orthorhombic ordered Ba0.5Ca0.5Pd (Amm2) was studied in DFT (r2SCAN), where its average partial charge on barium by Bader partitioning equals 1.11 e, its average partial charge on calcium by Bader partitioning equals 1.35 e and its average partial charge on palladium by Bader partitioning equals -1.23 e.

Within DFT (r2SCAN), cubic AgIrSc2 (Fm-3m) is found to have a bulk modulus B of 132 GPa.

Within r2SCAN+rVV10, monoclinic Br5Ca4P (C2/m) is found to have an average partial charge on calcium by Bader partitioning of 1.51 e, an average partial charge on phosphorus by Bader partitioning of -2.03 e and an average partial charge on bromine by Bader partitioning of -0.80 e.

Within r2SCAN + SOC, Sr8Bi5Cl (I-4) is found to have an energy separation of the spin-split valence bands of 0.00 meV, a spin splitting ΔCB of 0.00 meV and a conduction-band spin-splitting coefficient α of 0.12 eV Å.

tetragonal BiMgPd14 (P4/mmm) was studied in DFT (r2SCAN), where its cell volume per atom equals 15.5 Å³ per atom.

Within r2SCAN+U, tetragonal GaMnMoO6 (P4_2nm) is found to have an average partial charge on manganese by Bader partitioning of 2.05 e, an average partial charge on gallium by Bader partitioning of 2.05 e, an average partial charge on molybdenum by Bader partitioning of 2.72 e and an average partial charge on oxygen by Bader partitioning of -1.14 e.

Within DFT (r2SCAN), hexagonal AuInSc (P-62c) is found to have an ε1 at 633 nm of 0.44 and an ε2 at 633 nm of 26.

Within DFT (r2SCAN), recoil-free γ-ray resonance absorption by antimony-121 in monoclinic AgBa2Pd6Sb (C2/m) is found to have a Sb Mössbauer isomer shift with respect to InSb of 1.80 mm/s, a nuclear quadrupole coupling constant of antimony of 5.71 mm/s, a principal EFG component Vzz at the Sb site of -13.0 ×10²¹ V/m² and an EFG asymmetry parameter η at the Sb site of 0.37.